Formula, Case, Functional, Remark, ⁹¹Zr quadrupole coupling constant CQ [MHz], Electric field gradient asymmetry parameter
monoclinic ZrO2, "C substitutional on O adjacent to a N substitutional on O, charge 0, spin 1/2, on the O site with 4 Zr at a mean 2.21 Å and the O site with 3 Zr at a mean 2.09 Å, about C1 symmetry, nucleus: Zr with 6 O at 2.07 to 2.31 Å and 1 C at 2.41 Å, 3.69 Å from the atom with the most spin", HSE06, "this charge is never the stable one; the sign means little, as η is near 1", -34.7, 0.92